Computed values

| Formula | Space group | System | Method | Remark | Result |
|---|---|---|---|---|---|
| MnFe2Pt4Ni5 | P4mm | -3% uniaxial strain along [001] | PET-OMat-S (machine-learned potential) | - | strain-induced change in total energy 5.044 meV per atom; uniaxial stress σ (positive in tension) -3.984 GPa |
| ScGa2AlN4 | Pm | +1% uniaxial strain along [010] | PBE | - | strain-induced change in total energy 0.851 meV per atom; uniaxial stress σ (positive in tension) 2.304 GPa |
| rutile WO₂ | P4₂/mnm | +2.4% (001) biaxial strain, out-of-plane dimension fixed | PBEsol | - | strain-induced change in total energy 29.00 meV per atom; mean in-plane stress σ_∥ (positive = tensile) 17.11 GPa |
| ordered GaP₀.₆₂₅As₀.₃₇₅ | Pm | biaxially strained by +1.5% in the (100) plane | PET-OMat-S (machine-learned potential) | - | strain-induced change in total energy 4.618 meV per atom; mean in-plane stress σ_∥ (positive = tensile) 2.191 GPa |
| ordered Cd₀.₅Hg₀.₅Se₀.₅Te₀.₅ | R3m | +3% (0001) biaxial strain, out-of-plane dimension fixed | PET-MAD-S 1.6 (machine-learned potential) | - | strain-induced change in total energy 16.33 meV per atom; mean in-plane stress σ_∥ (positive = tensile) 2.555 GPa |
| ordered Zr₀.₇₅Hf₀.₂₅O₂ | Amm2 | biaxially strained by +1.5% in the (001) plane | MACE-MPA-0+D3(BJ) (machine-learned potential) | - | strain-induced change in total energy 8.463 meV per atom; mean in-plane stress σ_∥ (positive = tensile) 7.751 GPa |
| Ga3Al2PAs4 | R3m | +2% uniaxial strain along [0001] | GFN1-xTB (tight binding) | - | strain-induced change in total energy 2.769 meV per atom; uniaxial stress σ (positive in tension) 1.939 GPa |
| VTiHf₂O₈ | P2 | uniaxially strained by +1.2% along [010] | MACE-MPA-0 (machine-learned potential) | - | strain-induced change in total energy 0.877 meV per atom; uniaxial stress σ (positive in tension) 1.821 GPa |
| In₂Fe₃ | R3̄m | biaxially strained by +0.5% in the (0001) plane | PET-OMat-S (machine-learned potential) | - | strain-induced change in total energy 0.534 meV per atom; mean in-plane stress σ_∥ (positive = tensile) 1.043 GPa |
| Al₂Sc₃YN₆ | C2 | biaxially strained by -2% in the (001) plane | MACE-MPA-0 (machine-learned potential) | - | strain-induced change in total energy 13.60 meV per atom; mean in-plane stress σ_∥ (positive = tensile) -10.19 GPa |
| greenockite (CdS) | - | uniaxially strained by +2.4% along [0001] | PBEsol | - | strain-induced change in total energy 2.962 meV per atom; uniaxial stress σ (positive in tension) 1.654 GPa |
| ordered SnS₁.₂₅Se₀.₇₅ | Cm | uniaxially strained by -3.6% along [010], zero transverse strain | PET-OMat-S (machine-learned potential) | - | strain-induced change in total energy 8.107 meV per atom; uniaxial stress σ (positive in tension) -2.998 GPa |
| ordered W₀.₅Mo₀.₅STe | P6̄m2 | biaxially strained by +0.8% in the (0001) plane | rVV10 | - | strain-induced change in total energy 1.404 meV per atom; mean in-plane stress σ_∥ (positive = tensile) 1.349 GPa |
| ordered InP₀.₅As₀.₅ | P4̄m2 | +2.4% (001) biaxial strain, out-of-plane dimension fixed | PBE+D3 | - | strain-induced change in total energy 11.63 meV per atom; mean in-plane stress σ_∥ (positive = tensile) 2.660 GPa |
| ZrSi2N4 | R3m | +2.4% biaxial strain in the (0001) plane | GFN1-xTB (tight binding) | doubtful: it relaxed to a cell whose proportions differ from the given one's by over 8% | strain-induced change in total energy 10.33 meV per atom; mean in-plane stress σ_∥ (positive = tensile) 6.609 GPa |
| ordered HgS₀.₂₅Se₀.₇₅ | P3m1 | biaxially strained by +1.2% in the (0001) plane | Stillinger-Weber (force field) | - | strain-induced change in total energy 2.218 meV per atom; mean in-plane stress σ_∥ (positive = tensile) 1.078 GPa |
| TiZr₅N₆ | C2/m | uniaxially strained by +1.5% along [001] | PET-OMat-S (machine-learned potential) | - | strain-induced change in total energy 2.450 meV per atom; uniaxial stress σ (positive in tension) 4.435 GPa |
| NiAu2O4 | I41/a | +0.5% biaxial strain in the (001) plane | MACE-MPA-0 (machine-learned potential) | doubtful: it relaxed to a cell whose proportions differ from the given one's by over 8% | strain-induced change in total energy 0.503 meV per atom; mean in-plane stress σ_∥ (positive = tensile) 1.292 GPa |
| ordered Ge₀.₄Si₀.₆ | R3̄m | biaxially strained by +3% in the (112̄0) plane | PET-OMAD-S (machine-learned potential) | - | strain-induced change in total energy 18.96 meV per atom; mean in-plane stress σ_∥ (positive = tensile) 4.618 GPa |
| CoAgCuPd | P3m1 | +2.4% biaxial strain in the (0001) plane, other dimensions held | SevenNet-l3i5 (machine-learned potential) | - | strain-induced change in total energy 15.12 meV per atom; mean in-plane stress σ_∥ (positive = tensile) 5.997 GPa |
| WReS₂Se₂ | P6̄m2 | uniaxially strained by -2% along [11̄00] | LDA | doubtful: it includes the strain energy of another functional's geometry | strain-induced change in total energy -11.28 meV per atom |
| Ag5CuSn2 | Pm | +1% biaxial strain in the (001) plane | PBE | - | strain-induced change in total energy 0.353 meV per atom |
| MnTl₂GeTe₄ | I4̄2m | +2.4% (001) biaxial strain, out-of-plane dimension fixed | SevenNet-0 (machine-learned potential) | - | strain-induced change in total energy 4.874 meV per atom; mean in-plane stress σ_∥ (positive = tensile) 0.932 GPa |
| Li7NbO6 | R3 | +1% biaxial strain in the (0001) plane | PET-OMat-S (machine-learned potential) | - | strain-induced change in total energy 0.972 meV per atom; mean in-plane stress σ_∥ (positive = tensile) 1.611 GPa |